Computed values

ordered Ta0.5Nb0.5CoSi (P-4m2, #115), +1.5% biaxial strain in the (001) plane by HSE06 (remark: doubtful: the step to a band edge, which was taken from another method's bands, may not hold here) -> theoretical Eg (direct) 1.958 eV